Task: estimate the r2SCAN+rVV10 result for the reaction H* + H* → H2(g) (recombinative desorption) at the two atoms of one dimer (Si-H and Si-H) on otherwise clean Si(001)-(2×1) with one subsurface Ge atom directly below the reaction site (2.36 nm² cell).
Answer: H-H distance at the transition state (a bond that the reaction forms) 0.98 Å, Si-H distance at the transition state (a bond that the reaction breaks, shorter of two) 1.67 Å, Si-H distance at the transition state (a bond that the reaction breaks, longer of two) 2.04 Å and lower bound on the transition state's imaginary frequency 890 cm-1